{"compound": "MgO", "space_group": "Fm-3m", "system": "B on Mg's site next to F on O's site, charge +2, atom: B with 3 O at 1.40 to 1.41 Å and 3 Mg at 2.44 Å, part of the defect", "method": "PBEsol ΔSCF on r2SCAN geometries", "remark": "such values missed their lab check, which had only other elements", "B 1s core-level binding energy shift relative to substitutional B on the Mg site in charge state +1 [eV]": 0.30}
{"compound": "uncharged 180° domain wall in SnS-type SiS monolayer", "system": "started on a row with an upper metal, two walls per 10 cells", "method": "DFT-PBEsol", "remark": "not checked against measurements; the wall may be at a saddle, and functionals differ widely", "domain wall energy (negative if stripe domains are favored) [meV/Å]": 259.87, "wall width from the steepest gradient between rows [Å]": 3.8, "maximum polar displacement within a domain as a fraction of the single-domain value": 1.06}
{"compound": "polar orthorhombic (Pca21) HfO2 with N on 3.12% of the anion sites and H on 3.12% of the anion sites", "system": "crossing pathway (O through the cation planes, via Pbcm), uniform ferroelectric switching in a Hf32O60N2H2 supercell at zero stress", "method": "DFT (LDA)", "remark": "the same calculation in r2SCAN+rVV10 missed its lab check; real films switch at far lower fields", "Ec (intrinsic, max. path slope, forward) [MV/cm]": 20.4, "Ec (intrinsic, max. path slope, backward) [MV/cm]": 19.9}
{"compound": "OSG network (SiCOH) of composition Si22C22O33H66 with as many CH3 groups as silicon atoms", "system": "reaction Si-O + CH3OH → Si-OCH3 + H-O of one molecule with one Si-O bond, at one Si–O–Si linkage of 128°, 1.63 Å breaking bond selected for a low-energy final state, target Si bonded to 4 O, leaving O to 2 Si", "method": "r2SCAN+rVV10", "remark": "this method missed its lab check on reaction energies; the glass is a bond-switching model", "G(products) − G(reactants) at 25 °C with each gas at 1 bar [eV]": 0.13, "G(products) − G(reactants) at 400 °C with each gas at 1 bar [eV]": 0.80, "G(products) − G(reactants) at 900 °C with each gas at 1 bar [eV]": 1.62}